Calculated properties

compound & system & functional & shortest bond length from Ni to the ligand's alcohol OH [Å] & longest bond length from Ni to the ligand's alcohol OH [Å] & shortest bond length from Ni to water [Å] & longest bond length from Ni to water [Å] \\
\hline
[Ni(C2H6O2)(H2O)4]²⁺(aq) & octahedral, triplet, ligand bound by 2 alcohol OH, protonated at coordinated alcohol O ×2; ligand, in any protonation state: ethylene glycol & B3LYP-D4/C-PCM with no outer waters & 2.091 & 2.098 & 2.073 & 2.083 \\